Simulation summary

BiSbTe$_3$ (space group R3m), nanosheet, 1-layer-thick film; r2SCAN+D3(BJ) (remark: doubtful); E$_{vac}$ − E$_{VBM}$ 5.2 eV